Calculations on Ca2HfZrO6 (space group P4/mmm) with HSE06@PBE yield a calculated lowest direct bandgap of 5.756 eV. Calculations on ZnSiN2 (space group P3m1) (+1.5% shear strain between [11-20] and [1-100]) with PBE0@PBE yield a calculated VBM–CBM gap of 2.69 eV. Calculations on barium ferroniobate (space group Amm2) (without spin polarization) with r2SCAN (remark: doubtful: it includes the strain energy of another functional's geometry) yield a relative energy vs. the run started from ferromagnetic order of 1660 meV per Fe atom. With PET-OMAD-S (machine-learned potential), we obtain for LuH2Cl (space group P6/mmm) a formation enthalpy of -0.96 eV atom⁻¹. Calculations on CuVS2 (space group P-3m1) with PBE (remark: not the ground state) yield a magnetic moment of 0.49 μ_B/atom. Calculations on LuYTi2O6 (space group P4/mmm) with r2SCAN yield a N(E) within ~0.2 eV of EF of 0.368 states/eV per atom. With rev-vdW-DF2, we obtain for elemental tin (space group Fmmm) (remark: doubtful) a total energy with respect to the Pm-3m structure of 2.30 meV/atom. Calculations on NbTi2C2Si (space group P-6m2) with PBE yield a formation enthalpy of -0.80 eV atom⁻¹.